DFT results

GGA-PBEsol run on Si2GeN4 (P21/m) finished: minimum nearest-neighbour distance = 1.732 Å
GGA-PBEsol run on Nb1 P2 (C2/m) finished: minimum nearest-neighbour distance = 2.205 Å
GGA-PBE run on Nb2As3P (C2/m) finished: minimum nearest-neighbour distance = 2.452 Å
r²SCAN run on O2 Si1 (Cc) finished: minimum nearest-neighbour distance = 1.603 Å
GGA-PBEsol run on scotlandite (PbSO3) finished: minimum nearest-neighbour distance = 1.541 Å
GGA-PBE run on Nb1 O5 V1 (Cm) finished: minimum nearest-neighbour distance = 1.596 Å
GGA-PBEsol run on Hf2 N3 Ti1 (C2/m) finished: minimum nearest-neighbour distance = 2.126 Å
GGA-PBEsol run on In2Ga2AlAs5 (Cm) finished: minimum nearest-neighbour distance = 2.451 Å
GGA-PBE run on Al5 As6 Ga1 (C2/m) finished: minimum nearest-neighbour distance = 2.627 Å
GGA-PBEsol run on Ga2 S2 Se1 (Cc) finished: minimum nearest-neighbour distance = 2.335 Å
GGA-PBEsol run on Ge3SSeTe (Cm) finished: minimum nearest-neighbour distance = 2.516 Å
LDA run on Au4O3S3 (C2) finished: minimum nearest-neighbour distance = 2.004 Å